Q: What does r²SCAN+rVV10 with HSE06 band edges give for ZrS3 (zirconium trisulfide) [P21/m]?
A: The p-type doping limit above the VBM is -0.32 eV and the E_C − E_F at the n-type dopability limit is -0.71 eV.

Q: What does r²SCAN with HSE06 band edges give for 1:2 ordered perovskite barium magnesium tantalate?
A: The p-type doping limit above the VBM is 1.27 eV and the E_C − E_F at the n-type dopability limit is -0.02 eV.

Task: estimate the r²SCAN+rVV10 with HSE06 band edges result for copper niobium vanadium telluride (Cu6NbVTe8) [P-42m] (remark: only lower bounds).
Answer: p-type doping limit above the VBM -0.18 eV and E_C − E_F at the n-type dopability limit 0.00 eV

Q: What does r²SCAN+rVV10 with HSE06 band edges give for lithium calcium yttrium bromide (LiCaYBr6) [P-31c]?
A: The p-type doping limit above the VBM is 0.93 eV and the E_C − E_F at the n-type dopability limit is 0.86 eV.

Q: What does r²SCAN with HSE06 band edges give for Ba3W2O9 [R-3c] (remark: only lower bounds)?
A: The p-type doping limit above the VBM is 1.20 eV and the E_C − E_F at the n-type dopability limit is 0.45 eV.

Q: What does r²SCAN with HSE06 band edges give for AgCu2PS4 [I-42m] (remark: only lower bounds)?
A: The p-type doping limit above the VBM is -0.81 eV and the E_C − E_F at the n-type dopability limit is 1.48 eV.

Task: estimate the r²SCAN with HSE06 band edges result for BaSm2PtO5 [P4/mbm] (remark: only lower bounds).
Answer: p-type doping limit above the VBM 0.27 eV and E_C − E_F at the n-type dopability limit 1.71 eV

Task: estimate the r²SCAN with HSE06 band edges result for CoAsS [Pmn21].
Answer: p-type doping limit above the VBM -0.73 eV and E_C − E_F at the n-type dopability limit -0.29 eV

Task: estimate the r²SCAN+rVV10 with HSE06 band edges result for pyrite-type magnesium ditelluride.
Answer: p-type doping limit above the VBM -0.12 eV and E_C − E_F at the n-type dopability limit 0.42 eV

Task: estimate the r²SCAN with HSE06 band edges result for 10H-silicon carbide [P3m1].
Answer: p-type doping limit above the VBM -0.54 eV and E_C − E_F at the n-type dopability limit -1.46 eV

Q: What does r²SCAN with HSE06 band edges give for Ba4MgSi2N6 [Fddd]?
A: The p-type doping limit above the VBM is 0.46 eV and the E_C − E_F at the n-type dopability limit is -0.17 eV.

Q: What does r²SCAN+rVV10 with HSE06 band edges give for gamma-InSe [R3m]?
A: The p-type doping limit above the VBM is -0.37 eV and the E_C − E_F at the n-type dopability limit is -0.70 eV.

Q: What does r²SCAN+rVV10 with HSE06 band edges give for orthorhombic silicon diselenide?
A: The p-type doping limit above the VBM is -1.02 eV.

Q: What does r²SCAN with HSE06 band edges give for orthorhombic MgSiN2 [Pna21]?
A: The p-type doping limit above the VBM is 0.63 eV and the E_C − E_F at the n-type dopability limit is 0.77 eV.

Task: estimate the r²SCAN with HSE06 band edges result for perovskite calcium zirconium sulfide [Pnma].
Answer: p-type doping limit above the VBM 0.93 eV and E_C − E_F at the n-type dopability limit -0.28 eV

Q: What does r²SCAN with HSE06 band edges give for titanium dioxide-II (remark: only lower bounds)?
A: The p-type doping limit above the VBM is 1.59 eV and the E_C − E_F at the n-type dopability limit is -0.16 eV.